Ba4Cu2FMgO5ScSeTe (P4/nmm, No. 129) by HSE06+D3 => calculated E_gap 2.31 eV
Ba5Sb4Te3 (P-3m1, No. 164) by GGA-PBEsol => total magnetic moment per atom 0.00 μB/atom
O8Pa3Tl (P-3m1, No. 164), (0001) surface by r²SCAN+rVV10 => ionization energy 5.38 eV
Ca5NaNb6O19 (Cmc21, No. 36) by r²SCAN => crystal elongation from the Wulff construction 1.02, ECS flatness 1.83, fraction of the Wulff shape covered by the predominant {hkl} family 47 %, mean specific surface energy of the Wulff polyhedron 0.93 J/m^2, formation energy E_f of 5 nm NPs -2.943 eV per atom, equilibrium morphology sphericity 0.84
K2SiO3 (potassium metasilicate) (Cmcm, No. 63) by HSE => calculated E_gap 5.57 eV
La3SSc (P4/nmm, No. 129), (001) surface by r²SCAN+rVV10 => specific surface energy 0.73 J/m^2
WO2 (tungsten(IV) oxide) (P63/mmc, No. 194) by HSE06+D3 => formation energy per atom -1.83 eV per atom [experiment: WO2 (P21/c): formation enthalpy -570 kJ/mol, or -1.97 eV/atom (298 K)]
Hg2SSe3Zn2 (C2, No. 5) by r²SCAN+rVV10 => V/N 24.6 Å³/atom
SeSiTi (P4/nmm, No. 129), (001) surface by r²SCAN => WF 5.09 eV
K3Nb2O9Ta (P-3, No. 147) by HSE => V/N 15.3 Å³/atom
S12Se2Zr7 (P-3, No. 147) by a learned potential, on slabs that it relaxed and DFT didn't => weighted surface energy ⟨γ⟩ from the Wulff construction (slabs optimised with an ML potential, not with DFT) 0.41 J/m^2, relative area of the predominant {hkl} family on the equilibrium crystal shape (ECS), from MLIP-optimized slabs without DFT reoptimization 59 %, Wulff shape flatness (MLIP-relaxed slabs, no DFT relaxation) 3.73, elongation of the equilibrium crystal shape from slabs relaxed with a machine-learned potential rather than DFT 1, ECS sphericity from MLFF-relaxed slabs without DFT relaxation 0.72
Ba2CaCu2Si2 (P-3m1, No. 164) by r²SCAN+rVV10 => ρ 4.26 g/cc, cohesive energy 3.87 eV per atom
DyAl3C3 (Pbca), (001) surface by r²SCAN+rVV10 => specific surface energy 2.34 J/m^2
CdMgSe5Zn3 (R3m, No. 160) by r²SCAN+rVV10 => shear modulus G 22 GPa, E 59 GPa
calcite-type barium carbonate by r²SCAN+rVV10 => calculated E_gap 4.76 eV
Al5Cd6Cu6GeS18 (P1, No. 1) by r²SCANh => formation energy per atom -0.85 eV per atom
Hg2BeBr2Cl2 (C2) by r²SCAN+rVV10 => ρ 5.87 g/cc, E_hull (compound itself excluded from the hull) 71 meV atom⁻¹, cohesive energy 2.51 eV per atom
Sc4Nb20S41 (R3m) by r²SCAN+rVV10 (remark: the magnetic order is undecided) => largest atom-resolved magnetic moment 0.12 μB, Js 0.02 T, abs(P(EF)) 7 %
La3NbO21Rb3ReTa4 (P1, No. 1) by r²SCANh => formation energy per atom -3.04 eV per atom
Al5GeV2 (P4/mmm, No. 123) by r²SCAN => bulk modulus K 124 GPa
HfRe4Y (P63mc, No. 186) by r²SCAN => bulk modulus K 244 GPa
FeO (iron monoxide) (C2/m, No. 12) by r²SCAN (remark: the magnetic order is undecided) => total magnetic moment per atom 0.00 μB/atom
Cu3O8Sc4 (R-3m, No. 166) by r²SCAN => shear modulus G 38 GPa, E 102 GPa
monoclinic nickel diphosphide by r²SCAN => ρ 4.54 g/cc, E_hull (compound itself excluded from the hull) 19 meV atom⁻¹, cohesive energy 4.22 eV per atom [experiment: density 4.576 g/cm³ (x-ray)]
CaNi4Ga6 (P-6m2), (21-30) surface, no spin by r²SCAN => specific surface energy 1.26 J/m^2
BOsZr (Pmma, No. 51) by r²SCAN => total magnetic moment per atom 0.00 μB/atom
CoTc2TiV2 (P42/mmc, No. 131) by r²SCAN => V/N 13.6 Å³/atom
O6TeY2 (P42/mnm, No. 136) by r²SCAN => shear modulus G 74 GPa, E 194 GPa
CrLi2N4Th (I-42m, No. 121), spin-unpolarized by r²SCAN => V/N 11.3 Å³/atom
Ni5Si (Cmmm, No. 65), (131) surface by r²SCAN => specific surface energy 2.05 J/m^2
As9Ca11Cd10LaSe9 (Cm, No. 8), (113) surface by r²SCAN+rVV10 => specific surface energy 0.82 J/m^2
Co3NiIr4As24 (R-3), interstitial H by r²SCAN => Eb of one added H atom -0.89 eV, ΔV_rel(H_i) 5.3 Å3, Δμ_tot of the cell upon incorporation of a single H atom 0.00 μB